formula; system; functional; remark; change in adsorbate binding energy from the clean surface (positive = weakened, negative = strengthened) [eV]
Si₃H₈ on F-covered, Si-terminated TiSi₂(111) (C54 phase, F coverage 13.2 nm⁻²); 1.36 nm² cell; rev-vdW-DF2; "this method missed its lab check on clean surfaces; the surface itself rearranges; the layer rearranges into a lower form than its reference; it may split as it lands; an adsorbed state may be short-lived; the layer has a lower arrangement that the search missed; the search may have missed a lower arrangement of the layer; may include a further rebuilding of the surface; the layer is metastable; it binds differently on the clean surface"; 0.39
Pt(CH3)2(CO)2 adsorbed on Si-terminated PtSi(011) (axes b < a < c) precovered with 3.8 CH3 per nm²; 1.58 nm² cell; rev-vdW-DF2; "this method missed its lab check on clean surfaces; it may split as it lands"; 0.09
MoO2Cl2 adsorbed on Si-terminated Mo3Si(110) precovered with 8.9 Si per nm²; 1.35 nm² cell; rev-vdW-DF2; "this method missed its lab check on clean surfaces; an adsorbed state may be short-lived; it may split as it lands"; 0.43
CH₃O adsorbed on the (10-15) face of ruthenium with an existing adlayer of 1.8 acac/nm²; 1.69 nm² cell, acac: acetylacetonate; optB88-vdW//rev-vdW-DF2; "the same calculation in rev-vdW-DF2 missed its lab check on clean surfaces; the clean surface's cell may differ in width"; -0.17
Si₂Cl₆ on Co/Si-terminated CoSi(100) with 20.5 preadsorbed Co atoms/nm²; 1.17 nm² cell; rev-vdW-DF2; "this method missed its lab check on clean surfaces; it may split as it lands; an adsorbed state may be short-lived; it binds differently on the clean surface"; 0.81
Ru(EtCp)2 adsorbed on Al-terminated RuAl(100) precovered with 22.3 Ru per nm²; 1.61 nm² cell; rev-vdW-DF2; "this method missed its lab check on clean surfaces; an adsorbate's ring lies on the surface, and has nearly left its metal; it may split as it lands; the search may have missed a lower arrangement of the layer; it binds differently on the clean surface"; -4.60
atomic H adsorbed on Rh(111) precovered with 1.9 hfac per nm²; 1.57 nm² cell, hfac: hexafluoroacetylacetonate; RPBE//rev-vdW-DF2; "the same calculation in rev-vdW-DF2 missed its lab check on clean surfaces; the clean surface's cell may differ in width"; 0.10
AlH(CH3)2 adsorbed on Al-terminated γ-TiAl(110) precovered with 3.7 CH3CH(CH3)O per nm²; 1.37 nm² cell; optB88-vdW//rev-vdW-DF2; "the same calculation in rev-vdW-DF2 missed its lab check on clean surfaces; an adsorbed state may be short-lived; the search may have missed a lower arrangement of the layer; it binds differently on the clean surface"; -0.08
Cu(P(CH3)3)(acac) adsorbed on Al-terminated θ-CuAl2(001) precovered with 16.4 H per nm²; 1.83 nm² cell, acac: acetylacetonate; RPBE//rev-vdW-DF2; "the same calculation in rev-vdW-DF2 missed its lab check on clean surfaces; the surface itself rearranges; a bond is so stretched that an adsorbate may be little more than its pieces; the layer rearranges into a higher form than its reference, and a lower one may exist; an adsorbed state may be short-lived; it may split as it lands; may include a further rebuilding of the surface; the clean surface was searched harder than the layer"; 2.49
SiH2I2 adsorbed on Si-terminated tetragonal MoSi2(112) precovered with 3.6 (Cp) per nm²; 1.65 nm² cell; optB88-vdW//rev-vdW-DF2; "the same calculation in rev-vdW-DF2 missed its lab check on clean surfaces; the search may have missed a lower arrangement of the layer; the clean surface's cell may differ in width"; 0.15
HI on Al/Ni-terminated NiAl(110) in the presence of preadsorbed iodine (7.5 × 10¹⁴ atoms/cm²); 0.94 nm² cell; optB88-vdW//rev-vdW-DF2; "the same calculation in rev-vdW-DF2 missed its lab check on clean surfaces; an adsorbed state may be short-lived; it binds differently on the clean surface"; 0.04
SiHI₂/IrSi(011) (b < a < c setting, Si-terminated) with 8.9 Cl/nm² preadsorbed; 1.57 nm² cell; r2SCAN+rVV10//rev-vdW-DF2; "the same calculation in rev-vdW-DF2 missed its lab check on clean surfaces; an adsorbed state may be short-lived"; 1.27
atomic hydrogen on the (211) surface of iridium precovered with 1.6 ethylcyclopentadienyl groups per square nanometer; 1.82 nm² cell; optB88-vdW//rev-vdW-DF2; "the same calculation in rev-vdW-DF2 missed its lab check on clean surfaces; the clean surface's cell may differ in width"; 0.00
WO2Cl2 adsorbed on Si-terminated tetragonal WSi2(112) precovered with 14.5 Si per nm²; 1.24 nm² cell; optB88-vdW//rev-vdW-DF2; "the same calculation in rev-vdW-DF2 missed its lab check on clean surfaces; the surface itself rearranges; it may split as it lands; the search may have missed a lower arrangement of the layer"; 0.39
SiCl₄ on Si-terminated CoSi₂(111) pre-covered with 3.4 Cp nm⁻²; 1.49 nm² cell; optB88-vdW//rev-vdW-DF2; "the same calculation in rev-vdW-DF2 missed its lab check on clean surfaces; the search may have missed a lower arrangement of the layer; the clean surface's cell may differ in width"; -0.07
H2 adsorbed on Al/Rh-terminated RhAl(110) precovered with 13.8 H per nm²; 1.01 nm² cell; rev-vdW-DF2; "this method missed its lab check on clean surfaces; it may split as it lands; it binds differently on the clean surface"; 0.46
NbH3Cp2 adsorbed on Si-terminated NbSi2(10-12) precovered with 4.9 I per nm²; 2.05 nm² cell; optB88-vdW//rev-vdW-DF2; "the same calculation in rev-vdW-DF2 missed its lab check on clean surfaces; the surface itself rearranges; the clean surface was searched harder than the layer"; 0.26
SiH2Cl2 adsorbed on Si-terminated TaSi2(10-12) precovered with 15.7 F per nm²; 1.53 nm² cell; rev-vdW-DF2; "this method missed its lab check on clean surfaces; the surface itself rearranges; the layer rearranges into a lower form than its reference; it may split as it lands; an adsorbed state may be short-lived; the search may have missed a lower arrangement of the layer; may include a further rebuilding of the surface; it binds differently on the clean surface"; 0.54
H₂O* on C₆H₆-precovered Mo(110), 1.7 C₆H₆ nm⁻²; 1.75 nm² cell; RPBE//rev-vdW-DF2; "the same calculation in rev-vdW-DF2 missed its lab check on clean surfaces; the clean surface's cell may differ in width"; 0.18
SiH₄ adsorption on the Ru/Si-terminated CsCl-type RuSi(110) surface bearing 13.4 O per nm²; 0.97 nm² cell; rev-vdW-DF2; "this method missed its lab check on clean surfaces; the surface itself rearranges; the layer rearranges into a lower form than its reference; it may split as it lands; an adsorbed state may be short-lived; may include a further rebuilding of the surface; it binds differently on the clean surface"; 1.32
SiH3CH3 adsorbed on Ni-terminated δ-Ni2Si(100) (axes b < a < c) precovered with 7.6 CH3 per nm²; 1.05 nm² cell; RPBE//rev-vdW-DF2; "the same calculation in rev-vdW-DF2 missed its lab check on clean surfaces; it may split as it lands; it binds differently on the clean surface"; 1.17
AlCl₃ on Al/Sc-terminated Al₃Sc(111) in the presence of preadsorbed bromine (7.7 × 10¹⁴ atoms/cm²); 1.16 nm² cell; optB88-vdW//rev-vdW-DF2; "the same calculation in rev-vdW-DF2 missed its lab check on clean surfaces; it binds differently on the clean surface"; 1.09
Al(CH3)2Cl adsorbed on Al/Co-terminated CoAl(110) precovered with 6.6 Cl per nm²; 0.91 nm² cell; r2SCAN+rVV10//rev-vdW-DF2; "the same calculation in rev-vdW-DF2 missed its lab check on clean surfaces; the energy of spin polarization is rev-vdW-DF2's; an adsorbed state may be short-lived; it may split as it lands; the slab's lower magnetic state isn't used; it binds differently on the clean surface"; 1.23
TaF5 adsorbed on Al-terminated Al3Ta(110) precovered with 15.1 F per nm²; 1.4 nm² cell; rev-vdW-DF2; "this method missed its lab check on clean surfaces; the surface itself rearranges; the layer rearranges into a lower form than its reference; an adsorbed state may be short-lived; the layer has a lower arrangement that the search missed; the search may have missed a lower arrangement of the layer; may include a further rebuilding of the surface; it binds differently on the clean surface"; 1.94